{"formula": "Hf at an Ru site in a-Ru₈₀P₂₀", "case": "mean over sites", "xc": "r2SCAN meta-GGA", "remark": "not checked against measurements; a learned potential made the glass", "substitution energy relative to bulk Hf and bulk Ru [eV]": -1.75}
{"formula": "amorphous gallium zinc oxide with an atomic Ga:Zn ratio of 5:1", "case": "O atom (of a hydroxyl; neighbours Ga at 1.92 Å (which has 5 O), Ga at 2.17 Å (5 O); H at 0.970 Å; 0.97 Å from the defect) at interstitial H (charge -1; as a hydroxyl; nearest metals Ga at 2.3 Å, Ga at 2.3 Å, Zn at 3.0 Å, Ga at 3.0 Å and Ga at 3.1 Å)", "xc": "r2SCAN meta-GGA", "remark": "such values missed their lab check; a learned potential made the glass; the structure isn't a minimum in HSE06; metals trap two of the electrons", "¹⁷O C_Q [MHz]": 6.32, "asymmetry parameter of the nuclear quadrupole interaction": 0.76}
{"formula": "SiMe3(NHSiMe3) adsorbed on bare wurtzite ZnO(10-10)", "case": "coverage 0.54 per nm², reacted: split into Si2C5H16N (on O and Zn) and CH3 (on Zn), 1 Si-C bond opened", "xc": "RPBE-D3//r2SCAN+rVV10", "remark": "not checked against measurements; other products may be lower", "energy change on reactive adsorption of the gas-phase molecule (negative if exothermic) [eV]": -2.79}
{"formula": "cubic Y2O3", "sg": "Ia-3", "case": "interstitial H next to interstitial O, charge 0, spin 1/2, about C1 symmetry, nucleus: Y with 7 O at 2.25 to 2.36 Å, 2.25 Å from the atom with the most spin", "xc": "HSE06 hybrid DFT", "remark": "this charge is never the stable one", "Voronoi spin population of the atom [electrons]": -0.008, "local s-channel spin population (PAW-sphere projection) [electrons]": -0.002, "p contribution to the site's PAW-sphere spin magnetisation [electrons]": -0.004, "d-projected spin magnetization within the atom's PAW sphere [electrons]": -0.009, "f-electron spin density integrated over the atomic PAW sphere [electrons]": 0.001}
{"formula": "c-[CCH(O)CH₂CH₂CCHCHCH₂]* + O* → c-[CCH(O)CH₂CH₂CCHCHCH]* + OH* on Rh(100)", "xc": "harmonic transition-state theory on RPBE//rev-vdW-DF2", "log10 of the forward rate constant in s⁻¹ at 200 °C, per site at unit coverages": 2.2, "log10 of the forward rate constant in s⁻¹ at 300 °C, per site at unit coverages": 4.1, "log10 of the forward rate constant in s⁻¹ at 400 °C, per site at unit coverages": 5.4, "log10 of the reverse rate coefficient in s⁻¹ per surface site at 300 °C, for unit coverages of the reacting species": 0.5}
{"formula": "SiH₂I–I bond-breaking step SiH₂I₂* → SiH₂I* + I* on Si-terminated TaSi₂(101̄2) with 7.9 CH₃O nm⁻² preadsorbed", "case": "1.53 nm² cell", "xc": "harmonic transition-state theory on optB88-vdW//rev-vdW-DF2", "remark": "the same calculation in rev-vdW-DF2 missed its lab check on clean surfaces' barriers; the surface itself rearranges; the layer rearranges into a lower form than its reference; an adsorbed state may be short-lived; it may split as it lands; the layer has a lower arrangement that the search missed; counts from the reactant's rearranged layer; the top may be too high, as its layer is in a higher form than the reactant's; the search may have missed a lower arrangement of the layer; may include a further rebuilding of the surface; the barrier may be far too high, as the top wasn't joined to the reactant; no saddle, as the path falls straight to the products; further bonds break past the saddle", "log10 of the rate constant of the forward reaction in s⁻¹ at 200 °C": -2.8, "log10 of the rate constant of the forward reaction in s⁻¹ at 300 °C": -0.3, "log10 of the rate constant of the forward reaction in s⁻¹ at 400 °C": 1.4}
{"formula": "cubic platinum dialuminide (PtAl₂)", "sg": "Fm3̄m", "case": "vacancy-mediated migration of Ga, on Al's site, paired with a vacancy of Al", "xc": "r2SCAN meta-GGA", "remark": "not checked against measurements; activation energies built on it missed their lab check", "migration barrier in all three dimensions [eV]": 1.05, "highest transition-state energy among the impurity hops, referenced to the ground-state impurity–vacancy complex [eV]": 0.94}
{"formula": "Si₀.₅Ge₀.₅(100)-(2×1) with its dimer atoms each bearing one Cl", "case": "etch step H(g) → H (on the site's own Ge), with the surface's Ge-Si and Ge-Cl parted, and Si-Cl formed (the first reaction of H• near the Ge-Si back bond of (*Si)GeCl3; once the site has reacted with 2 Cl2), at a site where one Ge atom starts bonded to Cl at 2.17, Cl at 2.17, Cl at 2.17, Si at 2.52 Å, 1.22 nm² cell", "xc": "r2SCAN+rVV10", "remark": "this method missed its lab check on barriers; another bond may react more easily; includes the strain of a crowded layer; one random arrangement of the alloy; semilocal DFT tends to lower or remove radicals' barriers; the path was followed in a higher electronic state", "intrinsic barrier from the adsorbed state [eV]": 0.24, "TS energy relative to separated reactants [eV]": 0.18, "barrier height for the reverse reaction [eV]": 1.85, "overall barrier (largest rise from any state to a later one) [eV]": 0.24}
{"formula": "diamond cubic Si", "sg": "Fd-3m", "case": "Sb on Si's site next to interstitial C, in its lowest form at each charge", "xc": "r2SCAN meta-GGA", "trap level Et − Ev (+/0) [eV]": 0.36, "d(ET − EV)/dp, +1/0 level [meV/GPa]": -12, "pressure derivative of the (+1/0) level depth below the conduction-band minimum [meV/GPa]": -6}
{"formula": "amorphous multicomponent oxide with In, Ga and Zn cations in a mole ratio of 10:1:1", "case": "O atom (bonded to 3 In and 1 Zn; 3.47 Å from the defect) at an O vacancy (charge 0; the missing O was bonded to 3 In and 1 Zn; nearest metals In at 2.1 Å, In at 2.1 Å, Zn at 2.6 Å, In at 2.9 Å and Zn at 3.7 Å)", "xc": "r2SCAN meta-GGA", "remark": "not checked against measurements; a learned potential made the glass; with the core hole its sign may differ", "initial-state chemical shift of the O 1s binding energy from its mean in the defect-free film [eV]": 0.47, "defect-induced initial-state shift in the O 1s binding energy of the same atom [eV]": -0.03}
{"formula": "α-cristobalite SiO₂(101) with single silanols (one OH per surface Si) at 4.9 per nm²", "case": "reaction O-WF5* + N2H4 → O-WF4(NHNH2)* + HF (co-reactant's ligand exchange; following O-H* + WF6 → O-WF5* + HF; the grafted W is bonded to one O of the surface), 1.63 nm² cell", "xc": "transition-state theory on r2SCAN+rVV10", "remark": "this method missed its lab check on barriers; a higher saddle may lie on the way; a lower path may exist; the products lie above the transition state", "lg(k/s⁻¹), adsorbed state → TS, at 400 °C": 2.6}
{"formula": "3C-SiC", "sg": "F-43m", "case": "Mo on Si's site, net spin 0 μB at charge +2 and 1 μB at charge +1", "xc": "r2SCAN meta-GGA", "remark": "such values missed their lab check", "0 K emission peak width (FWHM) for capture of a CBM electron by the +2 charge state [eV]": 0.38}